DFT results

Task: estimate the r²SCAN result for AuCu3-type In3Sc (space group Pm-3m, no. 221).
Answer: bulk modulus 65 GPa

Q: What does GGA-PBE give for cubic lanthanum cobalt germanide (LaCoGe) (space group P2_13, no. 198)?
A: The bulk modulus is 85 GPa.